Simulation summary

silicon (Si), complex formed by a silicon vacancy and fluorine at an interstitial site, charge 0, spin 1/2, about Cs symmetry, nucleus: Si with 3 Si at 2.35 to 2.48 Å, 3.84 Å from the atom with the most spin, mean of 2 alike
functional: HSE06
remark: the isotropic part lacks core polarization
²⁹Si a_iso: -30.2 MHz
axial spin-dipolar term b of the ²⁹Si A-tensor (A∥ = a_iso + 2b): -1.47 MHz